Simulation summary

* InGaZnO4 with an amorphous structure, O atom (bonded to 1 Ga and 2 Zn; 3.41 Å from the defect) at an O vacancy (charge 0; the missing O was bonded to 3 In and 1 Zn; nearest metals Zn at 1.6 Å, In at 2.0 Å, In at 2.3 Å, In at 2.5 Å and Zn at 3.0 Å): HSE06 on r2SCAN geometries (remark: such values missed their lab check; a learned potential made the glass) quadrupole coupling C_Q of ¹⁷O 3.70 MHz